Computed values

SiO2 cluster model Si(OH)2F-OSi(OH)3 in the intermediate state of its Si–O bond-breaking reaction with HF2⁻ in water, 1 further explicit water, etchant at 1 mol/L, associative path; at this point: adduct by B3LYP-D4/C-PCM → internuclear distance of the scissile Si–O bond to the leaving group 1.665 angstrom
first intermediate species in the splitting of the Si–O linkage of Si(OH)F2–OSiH3 (a molecular cluster model of SiO2) by HF attack in water, no further explicit waters, etchant at 1 mol/L, associative path; at this point: adduct by B3LYP-D4/C-PCM → internuclear distance of the scissile Si–O bond to the leaving group 1.599 angstrom